{"compound": "Si(100)-(2×1), with one H on each dimer atom", "system": "reaction Si-H* + Si(nPr)(OMe)3 → Si-OMe* + SiH(nPr)(OMe)2 (Si(nPr)(OMe)3 = trimethoxy(propyl)silane), 1.18 nm² cell", "method": "HSE06-D3(BJ)//r2SCAN+rVV10", "remark": "r2SCAN+rVV10 missed its lab check on barriers", "E_a from the adsorbed state [eV]": 1.28, "apparent activation energy relative to the separated reactants [eV]": 0.65}
{"compound": "clean α-Al2O3(0001)", "system": "Al atom (bonded to 3 Cl, and to 3 O of the surface) of intact adsorbed AlCl3, coverage = 0.73/nm2", "method": "PBEsol ΔSCF on r2SCAN+rVV10 geometries", "remark": "its lab check passed, but had no case like this; its calibration, in a metal, may not carry over", "Al 2p3/2 binding energy (referenced to the vacuum level of the adsorbate-free surface, calibrated to one measured line) [eV]": 80.37}
{"compound": "gas-phase reaction Ta(NMe2)5 + H2 → TaH(NMe2)4 + HNMe2", "method": "ωB97M-V//PBE0-D3(BJ)", "remark": "not checked against measurements", "one-step enthalpic barrier at 298 K, measured from the isolated reactants [kJ/mol]": 96.1, "one-step free-energy barrier at T = 298 K and p = 1 bar, measured from the isolated reactants [kJ/mol]": 130, "one-step free-energy barrier at T = 500 K and p = 1 bar, measured from the isolated reactants [kJ/mol]": 155, "one-step free-energy barrier at T = 700 K and p = 1 bar, measured from the isolated reactants [kJ/mol]": 181}
{"compound": "Sc3TlB", "space_group": "Pm-3m", "system": "r2SCAN lattice parameters and atomic positions", "method": "r2SCAN + SOC + Boltzmann transport with a constant mean free path", "remark": "not checked against measurements", "transverse orbital magnetoresistance Δρ/ρ at Bλ = 100 T nm (averaged over three axes) [%]": 0.36, "transverse orbital magnetoresistance Δρ/ρ at Bλ = 1000 T nm (averaged over three axes) [%]": 12, "longitudinal orbital MR (three-axis average, field × mean free path = 100 T nm) [%]": 0.096, "longitudinal orbital MR (three-axis average, field × mean free path = 1000 T nm) [%]": 2.9}
{"compound": "hydroxylated monoclinic ZrO2 (-111) surface with a bridging OH density of 4.5 nm⁻²", "system": "tricarbonyl(trimethylenemethane)ruthenium adsorbed on a full inhibitor layer of acetic acid (bound by AcOH + OH* → C2H3O2* + H2O; 4.5 per nm²), 1.33 nm² periodic slab model", "method": "transition-state theory on optB88-vdW//r2SCAN+rVV10", "remark": "not checked against measurements; with estimated vibrations", "activation energy for molecular desorption from the Arrhenius equation at 250 °C [eV]": 0.85, "log10 k_des (k_des in s⁻¹) for desorption of the intact molecule at 150 °C": 7.7, "log10 k_des (k_des in s⁻¹) for desorption of the intact molecule at 250 °C": 9.6, "log10 k_des (k_des in s⁻¹) for desorption of the intact molecule at 350 °C": 10.9}
{"compound": "underdense amorphous InGaZnO4 of density 4.75 g/cm³", "system": "Zn atom (bonded to 4 O; 2.76 Å from the defect) at interstitial H (charge +1; as a hydroxyl; nearest metals Zn at 2.4 Å, In at 2.5 Å, Zn at 2.8 Å, Zn at 2.9 Å and Ga at 3.2 Å)", "method": "LAK on r2SCAN geometries", "remark": "such values missed their lab check; a learned potential made the glass; includes a lasting rearrangement of the glass", "C_Q (e²qQ/h) of ⁶⁷Zn [MHz]": 23.7}
{"compound": "aqueous [Fe(NH3)4(H2O)2]²⁺", "system": "octahedral, quintet", "method": "ωB97M-V/SMD//B3LYP-D4 with no outer waters", "remark": "a species may have a lower form", "lowest Wiberg bond order from Fe to ammonia": 0.19, "highest Wiberg bond order from Fe to ammonia": 0.20, "WBI(Fe–OH₂)": 0.12}
{"compound": "single Ru interstitial in silicon-rich amorphous SiN:H with 13% H content", "system": "charge state +4, averaged over the lowest-energy site in each cell", "method": "r2SCAN meta-GGA", "remark": "the glass is a bond-switching model", "net spin moment [μ_B]": 0}